fcc Cu(111) – a-TiN – fcc Cu(111) junction, a-TiN melt-quenched and about 10 Å thick, mean of 3 small samples, listed from the bottom up, close-packed rows parallel, the two leads aligned by r2SCAN (remark: this method missed its lab check; a learned potential made the glass) => rigid work of separation (at the weakest rigid cut) 2.20 J/m², relaxed work of separation (at the weakest rigid cut) 1.57 J/m²
the CsCl-type RuAl(110) / about 10 Å of melt-quenched W2C / CsCl-type RuAl(110) junction, the lowest in energy of 3 small samples, listed from the bottom up, close-packed rows parallel by r2SCAN (remark: this method missed its lab check; a learned potential made the glass; it has moments that may be an artifact) => rigid work of separation (at the weakest rigid cut) 4.57 J/m², relaxed work of separation (at the weakest rigid cut) 4.39 J/m², rigid work of separation (between the lower RuAl and the W2C) 5.52 J/m², rigid work of separation (between the W2C and the upper RuAl) 5.31 J/m²
the Al-terminated θ-CuAl2(110) / about 5 Å of melt-quenched TaN / Al-terminated θ-CuAl2(110) junction, the lowest in energy of 3 small samples, listed from the bottom up, close-packed rows parallel by PBEsol (remark: the same calculation in r2SCAN missed its lab check; a learned potential made the glass; the film has reacted with the leads) => rigid work of separation (at the weakest rigid cut) 2.64 J/m², relaxed work of separation (at the weakest rigid cut) 2.55 J/m², rigid work of separation (between the lower CuAl2 and the TaN) 3.80 J/m², rigid work of separation (between the TaN and the upper CuAl2) 3.03 J/m²
bismuth (No. 166), cleavage fracture on (01-12) planes, A7 lattice, split between adjacent planes of atoms spaced 3.07 Å apart by r2SCAN+rVV10 on r2SCAN geometries (remark: not checked against measurements) => rigid work of separation (both faces together, unrelaxed) 1.185 J/m², peak traction (in rigid separation, estimated at r2SCAN's peak opening) 7.35 GPa
calcium fluoride (No. 225), cleavage fracture on (211) planes, cubic fluorite lattice, fracture between atomic layers initially separated by 1.11 Å, both terminating layers containing calcium and fluorine by r2SCAN (remark: not checked against measurements) => rigid work of separation (both faces together, unrelaxed) 2.82 J/m², peak traction (in rigid separation) 14.6 GPa, opening at the peak traction 0.6 Å, rigid work of separation per broken bond 0.40 eV
Mo/TiN/Mo via interface, bcc (110) on both sides, with ≈15 Å of melt-quenched TiN, most stable of 3 small samples, stacking sequence given bottom to top, close-packed rows aligned by PBEsol (remark: the same calculation in r2SCAN missed its lab check; a learned potential made the glass) => rigid work of separation (at the weakest rigid cut) 4.75 J/m², relaxed work of separation (at the weakest rigid cut) 3.78 J/m², rigid work of separation (between the lower Mo and the TiN) 4.88 J/m², rigid work of separation (between the TiN and the upper Mo) 6.10 J/m²
the hcp Ru(0001) / about 10 Å of melt-quenched TaN / hcp Ru(0001) junction, the lowest in energy of 3 small samples, listed from the bottom up, close-packed rows parallel by r2SCAN (remark: this method missed its lab check; a learned potential made the glass) => rigid work of separation (at the weakest rigid cut) 4.64 J/m², relaxed work of separation (at the weakest rigid cut) 3.25 J/m², rigid work of separation (between the lower Ru and the TaN) 4.74 J/m², rigid work of separation (between the TaN and the upper Ru) 5.67 J/m²
niobium monocarbide (No. 225), cleavage fracture on (211) planes, a cut that shares one atomic plane's atoms between the two sides, with C outermost on one side and Nb on the other by PBEsol on rescaled r2SCAN geometries (remark: not checked against measurements; may be of another magnetic state; this cut was chosen for its relaxed work, and a flat one may break fewer bonds) => rigid work of separation (both faces together, unrelaxed) 8.66 J/m², peak traction (in rigid separation, estimated at r2SCAN's peak opening) 55.9 GPa
~10 Å melt-quenched TiN barrier between hcp Ru(0001) contacts, most stable of 3 small samples, stacking sequence given bottom to top, close-packed rows aligned by PBEsol (remark: the same calculation in r2SCAN missed its lab check; a learned potential made the glass) => rigid work of separation (at the weakest rigid cut) 4.39 J/m², relaxed work of separation (at the weakest rigid cut) 2.27 J/m², rigid work of separation (between the lower Ru and the TiN) 4.89 J/m², rigid work of separation (between the TiN and the upper Ru) 4.39 J/m²
the hcp Ru(0001) / about 10 Å of melt-quenched Ta / hcp Ru(0001) junction, mean of 3 small samples, listed from the bottom up, close-packed rows parallel by r2SCAN (remark: this method missed its lab check; a learned potential made the glass; it has moments that may be an artifact) => rigid work of separation (at the weakest rigid cut) 5.08 J/m²
Mo/W2C/Mo via interface, bcc (110) on both sides, with ≈10 Å of melt-quenched W2C, average over 3 small realizations, bottom layer first, close-packed rows parallel by r2SCAN (remark: this method missed its lab check; a learned potential made the glass; the film has reacted with the leads) => rigid work of separation (at the weakest rigid cut) 5.98 J/m², relaxed work of separation (at the weakest rigid cut) 5.08 J/m²
~10 Å melt-quenched Ti2ON barrier between hcp Ru(0001) contacts, average over 3 small realizations, bottom layer first, close-packed rows parallel by r2SCAN (remark: this method missed its lab check; a learned potential made the glass; the film is partly ordered) => rigid work of separation (at the weakest rigid cut) 3.58 J/m², relaxed work of separation (at the weakest rigid cut) 1.72 J/m²